* NiPdSi (space group P-62m, No. 189): DFT-PBEsol energy of formation -0.58 eV per atom
* CaIrO3-type magnesium metagermanate, Pb<sub>Mg</sub>, 1 out of 6: DFT-HSE06 (remark: doubtful: it includes the strain energy of another functional's geometry) substitution energy 5.92 eV
* Ba<sub>2</sub>SrPd<sub>4</sub>Sn<sub>3</sub> (space group P-4m2, No. 115), Pd<sub>Sn</sub><sup>0</sup> (4-fold site), 30-atom supercell: DFT-r2SCAN density of states within about 0.4 eV of the Fermi level 0.532 states/eV per atom
* Ba<sub>2</sub>CuWO<sub>6</sub> (space group I4/mmm, No. 139), V<sub>O</sub><sup>0</sup> (5-fold site), 30-atom supercell: DFT-r2SCAN largest shift of a host atom 0.292 Å